DFT results

Calculations on a cubic perovskite SrSiO3(210) slab (terminated by half a plane of SrO, with SiO2 beneath, from the bulk band edges) with DFT (r2SCAN) yield an electron affinity of 1.27 eV.